When cubic CaF6Zr [Fm-3m, cubic] is calculated with DFT (r2SCAN), the magnetic moment is 0.00 μB per atom.

We ran DFT (r2SCAN) on ScAl7N8 [Cm] and found that its magnetic moment is 0.00 μB per atom.

We ran DFT (r2SCAN) on CuPdS2 [C2/m, monoclinic] and found that its magnetic moment is 0.00 μB per atom.

When Sr2Ti3O8 [C2/m] is calculated with r2SCAN+U, the magnetic moment is 0.00 μB per atom.